Ba2RuPbS6 (space group P4/mmm) (at 1 GPa) was studied in HSE06 (remark: doubtful), where its spin polarization near E_F equals -48.54 %.

Mn5Si3 (space group P63/mcm) (+0.5% biaxial strain in the (0001) plane) was studied in PBEsol (remark: doubtful: the average over energy may be far from the value at the Fermi level itself, and can even change the other way), where its DOS within ~0.4 eV of E_F equals 1.185 states/eV per atom.

Pb2GaAu2 (space group Cmc21, no. 36) was studied in HSEsol, where its atomic volume equals 25 Å³/atom.

Within RPA@PBEsol, V3AlC2N2 (space group P-6m2, no. 187) (remark: doubtful: it includes the strain energy of another functional's geometry) is found to have a formation energy of -0.5 eV atom⁻¹.